Within PBEsol (partly with r2SCAN force constants) + T-matrix, La on In's site in zinc-blende InP [F-43m] (neutral) (remark: not checked against measurements; from a small supercell, whose images affect the defect strongly) is found to have a phonon frequency at the scattering resonance of 1.1 THz.